When C on Ga's site with added H near the interface of Al2O3 on cation-terminated In0.5Ga0.5As(001) (In$_{0.5}$Ga$_{0.5}$As side, 2.9 Å from interface 1, i.e. the upper (001) face of In$_{0.5}$Ga$_{0.5}$As with cation termination meeting Al$_2$O$_3$) is calculated with HISS (remark: one site in one model; includes a wider rearrangement of the stack; not checked against measurements), the H binding energy at fixed charge state q = +1 (free-atom reference, positive = bound) is 2.86 eV.